First-principles data

At the GGA-PBE level, NbZr$_2$O$_6$ [No. 164] (+0.5% isotropic strain within the (11$\bar{2}$0) plane) shows a volume per atom of 11 Å³/atom.
According to GGA-PBEsol, Mg3AsH3 [Pm-3m] has a theoretical density of 2.130 g/cm^3, an average nearest-neighbor distance ⟨d$_{NN}$⟩ of 2.450 angstrom, a lattice parameter a of 4.899 angstrom and a mean bond length between the As site and its 6 nearest neighbours of 2.450 angstrom.
According to GGA-PBE, ordered Sn$_{0.5}$Ge$_{0.25}$Si$_{0.25}$ [No. 12] (+4.5% isotropic strain within the (100) plane) has a distance from Sn to its farthest first-shell neighbor of 2.958 angstrom and an out-of-plane strain ε$_⊥$ for the (100) orientation of -1.764 %.
According to HSE06@PBE, an atomically thin sheet of Bi$_5$SbSe$_9$ has a calculated direct band gap of 1.479 eV.
At the GGA-PBE level, a sheet of TiSnSe4 (+0.75% biaxial strain in its plane) (remark: doubtful) shows a DOS within ~0.2 eV of E$_F$ of 0.226 states/eV per atom.
At the vdW-DF-cx level, ordered Mg$_{0.375}$Cd$_{0.375}$Zn$_{0.25}$S [No. 12] (pressure: 6 GPa) shows a calculated bandgap of 0.8 eV.
At the rVV10 level, ordered W$_{0.5}$Mo$_{0.5}$S$_3$ [No. 38] (+1.5% isotropic strain within the (001) plane) shows a DOS within ~0.2 eV of E$_F$ of 0.299 states/eV per atom, an E(ε) − E(0) of 2.812 meV/atom and a mean in-plane stress σ$_∥$ (positive = tensile) of 1.210 GPa.
At the PW91 level, ordered MgS$_{0.25}$Se$_{0.5}$Te$_{0.25}$ [No. 25] shows a calculated bandgap of 1.8 eV.